Ca2Rh [I4/mcm, tetragonal] was studied in r2SCAN, where its ρ_calc equals 3.948 g/cm³, its average distance from each atom to its closest neighbor equals 2.999 Å, its cell parameter a equals 7.007 Å, its c lattice constant equals 6.273 Å and its minimum distance from Rh to any other atom equals 2.999 Å.
C6H14N4O4Se2 [P-1, triclinic] was studied in HSE06+D3(BJ) (remark: doubtful), where its m_h* (harmonic average over directions) equals 1.933 m_0.